compound	case	theory	remark	coverage-induced change in adsorption energy from the clean surface (positive if weaker) [eV]
CH3CHOH adsorbed on Ru(0001) precovered with 2.5 acac per nm²	1.59 nm² cell, acac: acetylacetonate	r²SCAN+rVV10//rev-vdW-DF2	the same calculation in rev-vdW-DF2 missed its lab check on clean surfaces; the clean surface's cell may differ in width	0.28
O-precovered Mo(110) (11.4 O per nm²) with adsorbed Mo(C6H6)	1.75 nm² surface supercell	rev-vdW-DF2	this method missed its lab check on clean surfaces; the layer rearranges into a higher form than its reference, and a lower one may exist; an adsorbate's ring lies on the surface, and has nearly left its metal; the layer has a lower arrangement that the search missed; the clean surface was searched harder than the layer; the clean surface's cell may differ in width; it binds differently on the clean surface	1.13
CH3O on (211)-oriented iridium with a preadsorbed MeCp density of 1.6 × 10¹⁴ cm⁻²	1.82 nm² surface supercell	rev-vdW-DF2	this method missed its lab check on clean surfaces; the clean surface's cell may differ in width	0.13
AlH(CH3)2 adsorbed on Al-terminated RuAl(100) precovered with 1.9 dmbd per nm²	1.61 nm² cell, dmbd: 2,3-dimethylbutadiene	RPBE//rev-vdW-DF2	the same calculation in rev-vdW-DF2 missed its lab check on clean surfaces; the clean surface's cell may differ in width	0.58
SiH3SiH2SiH2 adsorbed on the CH2CHCH2-precovered (3.4 nm⁻²), Co/Si-terminated CoSi(100) surface	1.17 nm² surface supercell	rev-vdW-DF2	this method missed its lab check on clean surfaces; the layer rearranges into a higher form than its reference, and a lower one may exist; an adsorbate has partly split; an adsorbed state may be short-lived	2.15
CH3CHOH on Cp-precovered Rh(111) (1.9 Cp/nm²)	1.57 nm² surface supercell	r²SCAN+rVV10//rev-vdW-DF2	the same calculation in rev-vdW-DF2 missed its lab check on clean surfaces; the slab's lower magnetic state isn't used; the clean surface's cell may differ in width	0.15
SiH2Cl adsorbed on Si-terminated tetragonal MoSi2(112) precovered with 2.4 (CH3)3CN per nm²	1.65 nm² cell	rev-vdW-DF2	this method missed its lab check on clean surfaces; an adsorbed state may be short-lived; the clean surface's cell may differ in width	0.32
Al(CH3)2* on Al/Rh-terminated RhAl(110) precovered with 11.9 F*/nm²	1.01 nm² surface supercell	rev-vdW-DF2	this method missed its lab check on clean surfaces; the surface itself rearranges; the layer rearranges into a lower form than its reference; an adsorbed state may be short-lived; the layer has a lower arrangement that the search missed; may include a further rebuilding of the surface; it binds differently on the clean surface	-1.32
SiH2Cl adsorbed on Si-terminated MnP-type RhSi(011) (axes b < a < c) precovered with 4.4 CH2CHCH2 per nm²	1.58 nm² surface supercell	optB88-vdW//rev-vdW-DF2	the same calculation in rev-vdW-DF2 missed its lab check on clean surfaces; the layer rearranges into a higher form than its reference, and a lower one may exist; an adsorbed state may be short-lived	0.71
SiH3SiH2SiH2 adsorbed on Si-terminated CoSi2(111) precovered with 3.6 CO per nm²	1.12 nm² cell	rev-vdW-DF2	this method missed its lab check on clean surfaces; a pose with a barely broken bond is lower; an adsorbed state may be short-lived	0.26
MoCl4 adsorbed on a silicon-terminated Mo3Si(110) slab precovered with 5.9 iodine atoms per nm²	1.35 nm² surface supercell	RPBE//rev-vdW-DF2	the same calculation in rev-vdW-DF2 missed its lab check on clean surfaces; it may split as it lands; it binds differently on the clean surface	1.85
WOF4 on Si-terminated tetragonal WSi2(112) in the presence of preadsorbed iodine (5.6 × 10¹⁴ atoms/cm²)	1.24 nm² surface supercell	r²SCAN+rVV10//rev-vdW-DF2	the same calculation in rev-vdW-DF2 missed its lab check on clean surfaces; the surface itself rearranges; the layer has a lower arrangement that the search missed; may include a further rebuilding of the surface; it binds differently on the clean surface	0.08